We ran LDA on Mg2InHf3Ir6 in Immm (remark: doubtful: it includes the strain energy of another functional's geometry) and found that its formation energy is -0.77 eV/atom.
When Zr4Au3In in P4/mmm, No. 123 is calculated with optB88-vdW, the formation energy is -0.49 eV/atom.
When cesium niobate (CsNbO3) in R3m, No. 160 is calculated with RPA@r2SCAN, the formation energy is -2.51 eV/atom.
When ScZrRuRh in F-43m, No. 216 is calculated with r2SCAN, the formation energy is -0.87 eV/atom.